Calculated properties

RPBE run on P at the coincidence interface of Cu(111) with Ta-terminated rock-salt TaN(111), one solute atom per 0.72 nm², matched at 13:9 surface cells, rotated by 13.9°, TaN strained by -2.3% and -2.3% (remark: not checked against measurements; an idealized interface, with no sites tried inside the TaN; the partner has distorted) finished: segregation energy from a substitutional site in bulk Cu (negative if bound) (most stable site) = -1.11 eV
DD-PBE0 on HSE06 geometries run on alpha-Al2O3 (R-3c), Nb on Al's site, charge -1, spin 3/2, about C3 symmetry, nucleus: Al with 6 O at 1.81 to 1.98 Å, 3.55 Å from the atom with the most spin, mean of 3 alike (remark: the isotropic part lacks core polarization) finished: isotropic ²⁷Al hyperfine coupling a = 6.13 MHz, axial ²⁷Al hyperfine coupling b (A∥ = a + 2b) = 0.57 MHz
r2SCAN run on VSi₂ (vanadium disilicide) (P6₂22), interstitial C (Cᵢ) diffusion, at the highest saddle for diffusion in three dimensions, C next to 2 Si and 2 V (remark: rough, from a coarse k-mesh) finished: relaxation volume = 11.5 Å³
r²SCAN+rVV10 run on wz-GaN with a cation-site Cr concentration of 16.7%, stress-free, one quasi-random Ga40Cr8N48 cell, uniform polarization reversal through the layered hexagonal structure finished: volume per cation site (at the transition state) = 21.92 Å³, c/a ratio (at the transition state) = 1.352, computed band gap (at the transition state) = 0.5 eV
r²SCAN+rVV10 on rescaled rev-vdW-DF2 geometries run on Mo(100) with one Mo atom 1.4 Å below the surface replaced by Ni (remark: the same calculation in rev-vdW-DF2 missed its lab check on pure metals) finished: substitution energy (Ni taken from ferromagnetic solid Ni, Mo returned to solid Mo) = 0.68 eV
HSE06-D3(BJ)//r²SCAN+rVV10 run on β-Si₃N₄(0001) with a NH₂ coverage of 6.0 nm⁻² and a NH coverage of 6.0 nm⁻², etch step (*N)2SiF2 + HF(g) + NH3(g) → (*N)SiF3 + *NH + NH3(g) (HF breaking the Si-N back bond, with NH3 as the proton's relay; once the site has reacted with 1 HF; the site also has a dative bond to *NH2), 1.50 nm² cell (remark: r2SCAN+rVV10 missed its lab check on barriers) finished: activation barrier (from the adsorbed state) = 1.58 eV, transition-state energy (relative to the separated reactants) = 0.23 eV, reverse barrier (from the adsorbed products) = 1.13 eV
optB88-vdW//rev-vdW-DF2 run on the reaction SiH3Cl* → SiH2Cl* + H* on Ni/Si-terminated NiSi(111) precovered with 2.6 PF3 per nm², 1.16 nm² cell (remark: the same calculation in rev-vdW-DF2 missed its lab check on clean surfaces' barriers; an adsorbed state may be short-lived) finished: activation barrier from the adsorbed reactant = 0.56 eV
ωB97M-V//ωB97X-D3(BJ) run on gas-phase oxidative addition Pt(CH3)2(cod) + H2S → PtH(CH3)2(cod)(SH), cod: 1,5-cyclooctadiene (remark: this method missed its lab check on transition metals' reaction enthalpies; the path may end in a higher isomer of the product) finished: reaction enthalpy at 298 K = 25.6 kJ/mol, Gibbs energy of reaction at 100 °C and 1 bar = 84.0 kJ/mol, Gibbs energy of reaction at 200 °C and 1 bar = 99.8 kJ/mol, Gibbs energy of reaction at 300 °C and 1 bar = 115.4 kJ/mol, Gibbs energy of reaction at 400 °C and 1 bar = 130.8 kJ/mol
HSE06 run on 4H-silicon carbide, Cl dopant on a C site adjacent to a B dopant on a Si site (Cl_C–B_Si), in its lowest form at each charge (remark: not checked against measurements) finished: transition level above valence band (+2/+1) = 2.18 eV, pressure coefficient of the transition level's height above the valence band (+2/+1) = 5 meV/GPa, pressure coefficient of the transition level's depth below the conduction band (+2/+1) = -3 meV/GPa
rev-vdW-DF2 run on the transition state for diffusion of S into the stepped Ru(10-15) surface, 1.0 S atoms/nm², between its most stable site on the surface and that up to 2.15 Å deep (remark: the saddle leads to a state with a displaced host atom) finished: largest displacement of a host atom = 2.28 Å, strain energy of the host lattice = 4.26 eV
HSE06 on r²SCAN geometries run on amorphous In-Zn-O with In:Zn = 1:2, O atom (bonded to 1 In and 4 Zn; 3.07 Å from the defect) at an O vacancy holding one H (charge +1; as H on metal; the missing O was bonded to 2 In and 2 Zn; nearest metals Zn at 1.9 Å, In at 2.1 Å, In at 2.2 Å, Zn at 2.7 Å and Zn at 3.4 Å) (remark: such values missed their lab check; a learned potential made the glass; includes a lasting rearrangement of the glass; the sign means little, as η is near 1) finished: quadrupole coupling C_Q of ¹⁷O = -1.43 MHz
harmonic transition-state theory on r²SCAN+rVV10//rev-vdW-DF2 run on CH₃NC(CH₂)N(ads) → CH₂CN(ads) + CH₃N(ads) on NiAl(100) with Al termination (remark: the same calculation in rev-vdW-DF2 missed its lab check on barriers) finished: log10 of the forward rate constant in s⁻¹ (200 °C) = 0.7, log10 of the forward rate constant in s⁻¹ (300 °C) = 3.0, log10 of the forward rate constant in s⁻¹ (400 °C) = 4.6, log10 of the backward rate constant in s⁻¹ (300 °C, per site at unit coverages) = 5.4
PBEsol run on interfacial Co at coincident Mo(110)/3C-SiC(111) (Si-terminated), one solute atom per 0.84 nm², matched at 6:5 surface cells, rotated by 19.5°, SiC strained by 2.3% and 0.2% (remark: the same calculation in r2SCAN missed its lab check; an idealized interface, with no sites tried inside the SiC) finished: Rice-Wang change in the work of separation per solute atom (negative if embrittling) (solute on the Mo fracture surface) = -0.19 eV
r2SCAN run on amorphous In-Zn oxide (In:Zn = 1:5), O atom (bonded to 1 In and 3 Zn; 3.15 Å from the defect) at an O vacancy holding one H (charge +1; as H on metal; the missing O was bonded to 4 Zn; nearest metals Zn at 1.9 Å, Zn at 2.0 Å, Zn at 2.0 Å, Zn at 2.6 Å and In at 3.0 Å) (remark: such values missed their lab check; a learned potential made the glass) finished: quadrupole coupling C_Q of ¹⁷O = 2.35 MHz, field-gradient asymmetry η = 0.55
B3LYP-D4/C-PCM run on the fourth transition state in the aqueous cleavage of the Si-O bond of SiF3-OH by water (helped by H3PO4), 3 further explicit waters, etchant at 1 mol/L, associative path; at this point: Si-O breaks finished: Si-O distance (bond to the leaving group) = 2.195 Å, magnitude of the imaginary frequency = 135 cm-1
r2SCAN run on amorphous In-Ga-O with In:Ga = 3:1, O atom (bonded to 3 In; 2.72 Å from the defect) at interstitial H (charge -1; as H on metal; nearest metals In at 1.9 Å, In at 1.9 Å, In at 2.4 Å, In at 3.1 Å and In at 3.2 Å) (remark: such values missed their lab check; a learned potential made the glass; usually not the lowest form at this charge) finished: quadrupole coupling C_Q of ¹⁷O = 6.14 MHz, field-gradient asymmetry η = 0.52